At the isotropic Eliashberg theory in PBEsol level, cubic CaAcRh<sub>4</sub> (F-43m, No. 216) shows an isotropic Eliashberg T<sub>c</sub> of 0.9 K.

At the isotropic Eliashberg theory in PBEsol level, tetragonal SrCaPd<sub>2</sub>H<sub>4</sub> (P4/mmm, No. 123) shows an isotropic Eliashberg T<sub>c</sub> of 0.1 K.

At the isotropic Eliashberg theory in PBEsol level, cubic LiZrRuGe (F-43m, No. 216) shows an isotropic Eliashberg T<sub>c</sub> of 10.7 K.

At the isotropic Eliashberg theory in PBEsol level, Mg2HfTl (P4/mmm) shows an isotropic Eliashberg T<sub>c</sub> of 0.0 K.

At the isotropic Eliashberg theory in PBEsol level, Sc2Os (I4/mmm) shows an isotropic Eliashberg T<sub>c</sub> of 0.0 K.

At the isotropic Eliashberg theory in PBEsol level, tetragonal YbCuSb<sub>2</sub> (P4/nmm, No. 129) shows an isotropic Eliashberg T<sub>c</sub> of 0.0 K.

According to isotropic Eliashberg theory in PBEsol, Nb2MoB2 (P4/mbm) has an isotropic Eliashberg T<sub>c</sub> of 0.0 K.

At the isotropic Eliashberg theory in PBEsol level, Nb2W (Cmme) shows an isotropic Eliashberg T<sub>c</sub> of 6.7 K.